Calculated properties

At the r²SCAN level, C6 Li1 Y9 [P-31m, no. 162] shows a formation energy of -0.33 eV atom⁻¹.
According to r²SCAN, Na1 Ru4 Si4 Sr2 Y1 [P4/mmm, no. 123] has a formation energy of -0.73 eV atom⁻¹.